DFT results

reaction (CH3)3CNH2(g) → 5/4 C(s) + 1/2 N2(g) + 11/4 CH4(g) | RPBE//rev-vdW-DF2 (remark: not checked against measurements) | electronic reaction energy: -0.92 eV | reaction free energy with each gas at 1 bar (200 °C): -2.58 eV | reaction free energy with each gas at 1 bar (300 °C): -2.88 eV | reaction free energy with each gas at 1 bar (400 °C): -3.17 eV
glassy InGaZnO<sub>4</sub>, O atom (bonded to 1 In, 1 Ga and 2 Zn; 3.08 Å from the defect) at an O vacancy (charge +2; the missing O was bonded to 2 In and 2 Zn; nearest metals Zn at 2.0 Å, In at 2.2 Å, In at 2.5 Å, Zn at 2.6 Å and Ga at 3.1 Å) | LAK on r2SCAN geometries (remark: such values missed their lab check; a learned potential made the glass; includes a lasting rearrangement of the glass) | quadrupole coupling C_Q of ¹⁷O: 2.55 MHz
As-doped 4H-SiC (P6₃mc, 3.0×10²¹ cm⁻³, 6.25% of C sites substituted), periodic array of neutral dopants, site beside 4 Si (hexagonal), at the undoped r2SCAN lattice, site symmetry 3m | DFT-r2SCAN (remark: not checked against measurements; another form is close in energy, and other methods may prefer it) | lattice strain along c if the cell were freed: 1.738 % | lattice strain perpendicular to c if the cell were freed: 1.512 % | linear lattice strain per dopant density: 5.25 Å³ | calculated change in the band gap from the dopants' lattice strain alone: -0.008 eV
a 5-layer stack of MoS2 in AbA BcB CbC BcB AbA stacking, sites lettered from the bottom, anions in capitals | r2SCAN+rVV10 (remark: not checked against measurements) | mean electrostatic potential at layer 2's atoms minus layer 1's (from the bottom): -47.4 mV | electron transfer upward from layer 1 to layer 2: 1.70 ×10¹² cm⁻² | mean electrostatic potential at layer 3's atoms minus layer 2's (from the bottom): -0.9 mV | electron transfer upward from layer 2 to layer 3: -0.02 ×10¹² cm⁻² | mean electrostatic potential at layer 4's atoms minus layer 3's (from the bottom): 0.9 mV | electron transfer upward from layer 3 to layer 4: 0.02 ×10¹² cm⁻²
Mg+Mo co-substituted rocksalt AlN (cation-site fractions: 25% Mg, 8.33% Mo), fully relaxed Al<sub>32</sub>Mg<sub>12</sub>Mo<sub>4</sub>N<sub>48</sub> supercell, one special quasi-random structure | DFT (LDA) (remark: the same calculation in HSE06 missed its lab check) | calculated band gap (counting any defect levels): 0.61 eV
the aqueous equilibrium [NbOF2(OH)2(H2O)]⁻ + HF ⇌ [NbOF3(OH)(H2O)]⁻ + H2O | r2SCAN-D4/SMD//B3LYP-D4 with 12 explicit outer waters (remark: not checked against measurements, and ωB97M-V/SMD's mean absolute error on binding constants is 1.8 log units) | log10 of the equilibrium constant at 25 °C: 2.7
gaseous RuO4 | PBE0-D3(BJ) | dipole moment: 0.00 D | HOMO energy: -10.47 eV | calculated HOMO-LUMO gap: 5.45 eV | zero-point energy: 35.1 kJ/mol | standard entropy at 298 K: 285 J/(mol K) | harmonic wavenumber of the strongest infrared band: 1017 cm-1
the reaction WHF5* + H* → WF5* + H2* on W(110) | optB88-vdW//rev-vdW-DF2 (remark: this method puts whole depositions too far uphill) | reaction energy (each species adsorbed separately): -0.20 eV
amorphous Si3N4 with 4.3 NH2 and 4.3 NH per nm², reaction [C4H7O2]* + MoCl5 → Cl* + [C4H7O2]MoCl4 at a full inhibitor layer of butanoic acid (bound by nPrCOOH + NH2* → C4H7O2* + NH3; 4.3 per nm²), 1.16 nm² cell | r2SCAN+rVV10 (remark: not checked against measurements; a structure isn't fully relaxed; from a constrained structure, not a true saddle; its edge-sharing tetrahedra may be unusually reactive; one patch of a glass that a learned potential made; other bonds change too; the slab has a lower form) | transition-state energy (relative to the separated reactants): 3.62 eV
dissociative attachment process e + TiOF → F⁻ + TiO in the gas phase | r2SCAN-D4//ωB97X-D3(BJ) (remark: not checked against measurements; an electronic state is unsure) | thermochemical threshold energy at 0 K: 2.55 eV
NH<sub>3</sub> on Mo(110) with 1.8 preadsorbed CH<sub>2</sub>CHCH<sub>2</sub> per nm², supercell area of 1.12 nm² | optB88-vdW//rev-vdW-DF2 (remark: the same calculation in rev-vdW-DF2 missed its lab check on clean surfaces) | adsorption energy (negative if bound): -0.98 eV | change in adsorption energy from the clean surface (positive if weaker): 0.14 eV
the second intermediate in the aqueous cleavage of the Ti-N bond of Ti(NH2)3-NHTi(NH2)3 (a cluster model of a nitrogen-rich nitride of Ti) by H2O2 (keeping its O-O bond), 3 further explicit waters, etchant at 1 mol/L, a path on which the metal first binds the new group; at this point: with the bond whole and a new group other than water on the metal | ωB97M-V/SMD//B3LYP-D4 | Ti-N Wiberg bond order (bond to the leaving group): 0.53 | intrinsic atomic orbital charge on the central Ti: 1.32 e | intrinsic atomic orbital charge on the leaving N: -0.93 e